According to r2SCAN+rVV10, the band of the Si-O stretch of OH bonded to Hf and Si (one mode per cell) at the reacting site after the step O-H* + Hf(OEt)4 → O-Hf(OEt)3* + EtOH on low-cristobalite SiO2(101) (single-silanol coverage: 4.9 nm⁻²) (A_cell = 1.6 nm²) (remark: not checked against measurements; the product may have lower forms) has a surface-normal component of the infrared intensity per cell of 98 km/mol.